{"formula": "SnMgLi2S4", "sg": "Pmn21", "xc": "r²SCAN", "E_form [eV atom⁻¹]": -1.22}
{"formula": "CaHf15O31", "sg": "P1", "xc": "r²SCAN+rVV10", "cell volume per atom [A^3/atom]": 11.8}
{"formula": "ZnPd3", "sg": "I4/mmm", "xc": "r²SCAN", "compression modulus [GPa]": 170}
{"formula": "scheelite-type ThGeO4", "case": "start: r²SCAN", "xc": "G0W0 from r²SCAN", "r2SCAN-based G0W0 direct–fundamental gap difference [eV]": 0.00}
{"formula": "BiAg2Pd5(112) surface", "sg": "I4/mmm", "xc": "r²SCAN", "γ_surf [J/m²]": 1.24}
{"formula": "Ti3Zr12CuPb16O48", "sg": "P1", "xc": "r²SCAN", "compression modulus [GPa]": 95}
{"formula": "AlCdZr2(102) surface", "sg": "P4/mmm", "xc": "r²SCAN", "WF [eV]": 4.13}
{"formula": "PdNi7Si8(010) surface", "sg": "P-1", "case": "spin-restricted", "xc": "r²SCAN", "γ_surf [J/m²]": 1.81}
{"formula": "Sc6GeSe5", "sg": "C2/m", "case": "(10-1) surface", "xc": "r²SCAN", "γ_surf [J/m²]": 0.60}
{"formula": "CuGe12Si16P3(001) surface", "sg": "P1", "xc": "r²SCAN", "γ_surf [J/m²]": 1.06}
{"formula": "TaSr2N3", "sg": "C2/c", "xc": "r²SCAN", "ε∞ (r2SCAN)": 5.30}
{"formula": "Wadsley–Roth VNb9O25(100) surface", "xc": "r²SCAN", "VBM depth below vacuum [eV]": 7.52}
{"formula": "Bi7Ta3O18", "sg": "P1", "case": "interstitial Li", "xc": "r²SCAN, against HSE06's band edges", "donor transition level below the conduction band minimum [eV]": 0.63, "acceptor transition level relative to the valence band maximum [eV]": 3.08, "depth of the defect's deepest level from the nearer band edge [eV]": 0.63}
{"formula": "HgCu2GeTeS3", "sg": "Cm", "case": "Co_Cu", "xc": "the study of a defect (r²SCAN, along one configuration coordinate)", "FWHM of the defect emission band at room temperature [eV]": 0.23, "defect Huang-Rhys factor S": 9.1}
{"formula": "AlCsO2", "sg": "Fd-3m", "xc": "r²SCAN+rVV10", "density [g/cm3]": 4.80, "formation energy with respect to competing phases [meV atom⁻¹]": -167, "cohesion energy [eV atom⁻¹]": 5.39}
{"formula": "GaIrLa2(100) surface", "sg": "P21/m", "xc": "r²SCAN", "γ_surf [J/m²]": 0.80}
{"formula": "SnGaMn", "sg": "P4/nmm", "xc": "r²SCAN", "compression modulus [GPa]": 66}
{"formula": "Al5Mn(0001) surface", "sg": "R-3c", "xc": "r²SCAN", "γ_surf [J/m²]": 0.95}
{"formula": "Zr4Zn2N", "sg": "Fd-3m", "case": "(111) surface", "xc": "PET-MAD", "non-dissociative H2 adsorption energy for structures optimised and evaluated with a machine-learning interatomic potential [eV]": -0.43}
{"formula": "YRbS4(110) surface", "sg": "P4/nbm", "xc": "r²SCAN+rVV10", "remark": "may be polar", "γ_surf [J/m²]": 0.94}
{"formula": "Ag2CaS2", "sg": "P-3m1", "case": "neutral V_S, S-rich conditions", "xc": "r²SCAN", "formation energy [eV]": 2.09}
{"formula": "thortveitite (Sc2Si2O7)", "xc": "HSE06", "theoretical electronic band gap [eV]": 6.42}
{"formula": "Sn2Sb2Te5", "sg": "P-3m1", "case": "neutral V_Te", "xc": "r²SCAN+rVV10", "M_tot(with vacancy) − M_tot(pristine) [μ_B]": 0.00}
{"formula": "MgAl10O16", "sg": "Cm", "xc": "r²SCAN", "compression modulus [GPa]": 212}
{"formula": "HfWN2", "sg": "Pnma", "xc": "r²SCAN", "density [g/cm3]": 14.89, "formation energy with respect to competing phases [meV atom⁻¹]": 147, "cohesion energy [eV atom⁻¹]": 7.13, "DOS at the Fermi level [per eV per atom]": 0.26}
{"formula": "Mo4Y2O15", "sg": "P21/c", "case": "Ta_Mo", "xc": "r²SCAN, against HSE06's band edges", "donor transition level below the conduction band minimum [eV]": 3.06, "acceptor transition level relative to the valence band maximum [eV]": 1.73, "depth of the defect's deepest level from the nearer band edge [eV]": 1.73}
{"formula": "GaAgTeS", "sg": "Cc", "case": "P_S", "xc": "r²SCAN+rVV10, against HSE06's band edges", "depth of the defect's deepest level from the nearer band edge [eV]": 0.50, "dopant acceptor ionization energy EA − EV [eV]": 0.50}
{"formula": "LiMnBO3", "sg": "P-6", "xc": "r²SCAN+U", "maximum local magnetic moment [μ_B]": 4.14, "μ0M [T]": 0.00, "energy of the lowest non-ferromagnetic order relative to the ferromagnetic state [meV per magnetic atom]": -15}
{"formula": "pseudobrookite-type TiAl2O5", "xc": "G0W0 with the Bethe-Salpeter equation (from r²SCAN)", "remark": "estimated for the indirect exciton, with the direct one at 4.71 eV", "theoretical optical band gap (G0W0-BSE) [eV]": 4.48}
{"formula": "SrZrO3", "sg": "Pnma", "xc": "HSE06 (on a learned potential's structures, which DFT didn't relax again where its forces were small, with any size correction from that potential's own relaxations, and in HSE06's lattice)", "HSE06 migration barrier of interstitial Cu along the lowest-energy path [eV]": 0.745}
{"formula": "Zn2SrN2", "sg": "P-3m1", "xc": "r²SCAN", "density [g/cm3]": 6.09, "formation energy with respect to competing phases [meV atom⁻¹]": -2, "cohesion energy [eV atom⁻¹]": 3.28}
{"formula": "Ni2ScGe", "sg": "P63/mmc", "xc": "r²SCAN", "density [g/cm3]": 6.91, "formation energy with respect to competing phases [meV atom⁻¹]": 27, "cohesion energy [eV atom⁻¹]": 4.94, "DOS at the Fermi level [per eV per atom]": 0.51}